Simulation summary

DFT-LDA predicts that the (010) facet of AuCdSn₈ (space group C222) (17.7 Å thick film) (remark: doubtful) has a density of states within about 0.2 eV of the Fermi level of 0.381 states/eV per atom. GGA-PBEsol gives Ta₃Ge₄Si₂ (space group C2) a density of states within about 0.2 eV of the Fermi level of 0.393 states/eV per atom.